Crystal	Symmetry	System	Theory	Remark	Result	expt.
monoclinic CuCr2O7 (copper dichromate)	P2_1	-	r²SCAN+U+rVV10	the magnetic order is undecided	net moment 0.1 μB/atom	-
rhombohedral Lu1 O2 Rb1	R-3m	-	r²SCAN+U, at the ground state's structure	-	estimated depth of Ce³⁺'s 5d level below the conduction band 0.44 eV	-
tetragonal Al2 Zn3 Zr1	P4/mmm	-	DFT (LDA)	-	bulk modulus 111 GPa	-
orthorhombic Ag1 Ca1 Cl1 S1	Pnma	-	hybrid DFT (HSE06)	-	computed band gap 2.9 eV	-
orthorhombic As2 La2 Pd8 Si3	Cmce	-	DFT (r2SCAN)	-	bulk modulus 123 GPa	-
rhombohedral Cu2 Mo3 O12	R-3c	-	r²SCAN+U	-	volume 17 Å³/atom	-
tetragonal ZnB2O4 (zinc metaborate)	I-42d	-	DFT (r2SCAN)	-	density 3.93 g/cm³; cohesive energy 5.91 eV/atom	ZnB2O4 (phase not stated): density = 4.2 g/cm³ (single crystal)
cubic Co1 Th1	Pm-3m	-	DFT (r2SCAN)	-	net moment 0.5 μB/atom	-
monoclinic Bi5 La1 Na1 Ti3	C2/m	-	r²SCAN+rVV10	-	volume 26 Å³/atom	-
triclinic Lu15 O48 Tc1 W8	P1	-	DFT (r2SCAN)	-	volume 12 Å³/atom	-
tetragonal Te4 Th1	P4/nbm	temperature: 300, doping: 20	r²SCAN's bands with HSE06's correction to the gap (with spin-orbit coupling)	-	computed band gap with spin-orbit coupling, negative for an overlap 0.93 eV	-
hexagonal Ge1 Na1 P1	P6_3mc	-	DFT (r2SCAN)	-	computed least direct gap 1.66 eV	-
orthorhombic Be1 Mg1 S2	Pna2_1	-	DFT (r2SCAN)	-	shear modulus 35 GPa; Young's modulus 92 GPa	-
AgBeAlTe3	C2221	-	r²SCAN+rVV10	-	volume 28 Å³/atom	-
tetragonal Ge3 La2 Ru3	P4/nmm	-	DFT (r2SCAN)	-	density 8.27 g/cm³; cohesive energy 5.54 eV/atom; states at Fermi level 0.48 per eV per atom	-
monoclinic Al7 Li1 N6 O2	P2/m	-	DFT (PBEsol)	-	volume 10 Å³/atom	-